First-principles data

compound	space group	system	theory	result
Fe2MnPd	Fm-3m	P = 10 GPa	HSE06	magnetic moment per atom 2.56 μB per atom
C2Cl4N3P	Cmcm	P = 2 GPa	r²SCAN+D3(BJ)-ATM	atomic volume 17.4 Å3/atom
cadmium diarsenide	I4122	+2% biaxial strain parallel to (110)	HSE06	out-of-plane strain ε_⊥ for the (110) orientation -1.086 %
BaCa2Cu2Ga2	R-3m	-	r²SCAN	DOS near E_F (about ±0.2 eV) 0.698 states/eV per atom